- Ca2HfZr3Ir4 (C222): LDA (remark: doubtful: it includes the strain energy of another functional's geometry) energy of mixing from CaHf2Ir2 and CaZr2Ir2 in the I4/mmm structure 0.898 meV/atom